Calculated properties

[r²SCAN on HSE06 geometries] 4H-SiC (space group P63mc), Ni on Si's site, 4H polytype, charge +1, spin 1/2, on the hexagonal site of Si, about Cs symmetry, nucleus: Si with 4 C at 1.87 to 1.90 Å, 3.13 Å from the atom with the most spin: ∫(ρ↑ − ρ↓) dV over the atom's Voronoi cell = 0.012 electrons
[HSE06 hybrid DFT] diamond cubic silicon (space group Fd-3m), indium at a substitutional site paired with boron at a substitutional site, charge -1, spin 1/2, about C3v symmetry, nucleus: Si with 4 Si at 2.35 to 2.36 Å, 6.25 Å from the atom with the most spin, mean of 3 alike: ∫(ρ↑ − ρ↓) dV over the atom's Voronoi cell = 0.019 electrons, Ns↑ − Ns↓ in the atom's PAW sphere = 0.001 electrons, p-projected spin magnetization within the atom's PAW sphere = 0.008 electrons, d-orbital spin population in the atom's PAW sphere = 0.001 electrons